Computed values

Compound & Symmetry & System & Theory & Remark & Result \\
\hline
ordered Ba$_{0.5}$Ca$_{0.5}$ZnGe(11$\bar{2}$0) & P$\bar{3}$m1, No. 164 & slab thickness = 4.3 Å & r2SCAN & doubtful: it includes the strain energy of another functional's geometry & E$_{surf}$ 0.84 J m⁻² \\
SrSiAs2 & I-42d & (110) surface, 5.0 Å film & N12-SX & - & theoretical lowest direct band-gap energy E$_{dir}$ 1.976 eV \\
Pd$_3$C & R$\bar{3}$c, No. 167 & - & r2SCAN & - & theoretical energy band gap 0.00 eV \\
V$_4$PS$_8$ & F$\bar{4}$3m, No. 216 & - & PBEsol & - & length of lattice vector a 9.438 Å \\